{"formula": "tetragonal Ga2Ru2YC", "sg": "P4/mmm", "case": "using the YFe2Ga2C cell parameters", "xc": "DFT-LDA", "density of electronic states g(E) within roughly 0.2 eV on either side of the Fermi level [states/eV per atom]": 0.481}
{"formula": "cubic ZnIrFeTi", "sg": "F-43m", "xc": "r²SCAN", "remark": "doubtful", "density of electronic states g(E) within roughly 0.2 eV on either side of the Fermi level [states/eV per atom]": 0.919, "⟨v_F⟩ [10⁵ m/s]": 2.711, "near-E_F spin polarization [%]": -44.72, "maximum local spin moment [μ_B]": 2.542}
{"formula": "orthorhombic ZnRuMg2", "sg": "Imm2", "xc": "SCAN", "density of electronic states g(E) within roughly 0.2 eV on either side of the Fermi level [states/eV per atom]": 0.465, "⟨v_F⟩ [10⁵ m/s]": 4.772}
{"formula": "tetragonal Ru2BaBGe2", "sg": "P4/mmm", "xc": "HISS", "density of electronic states g(E) within roughly 0.2 eV on either side of the Fermi level [states/eV per atom]": 0.220}